First-principles data

Compound; Space group; Case; Theory; Distance from the Cl atom to its nearest neighbour, B (charge -1) [Å]; Displacement of the Cl atom from the lattice site (charge -1) [Å]; Distance from the Cl atom to its nearest neighbour, B (charge -2) [Å]; Displacement of the Cl atom from the lattice site (charge -2) [Å]
boron nitride; No. 216; chlorine substituting for nitrogen (Cl_N); HSE06; 1.78; 0.01; 1.77; 0.01